compound	space group	case	theory	result
Bi₁₃O₂₀	No. 197	Te(Bi) (4-fold site), 1 out of 13	PBE	electronic density of states near the Fermi level (within about 0.4 eV) 0.000 states/eV per atom
strontium diazenide (100) surface	No. 139	13.5 Å slab	PBE	nearest-neighbor distance averaged over all atoms 1.678 Å; separation of the film's two opposite outermost atomic planes 11.62 Å; closest atom–atom distance 1.204 Å
Al₂CuAg₂ (010) surface	No. 71	7.8 Å slab	SevenNet-l3i5 (machine-learned potential)	surface energy γ 1.08 J/m^2
Al₆WTi	No. 123	Hf(Ti), 1 out of 4	PBEsol	electronic density of states near the Fermi level (within about 0.4 eV) 0.370 states/eV per atom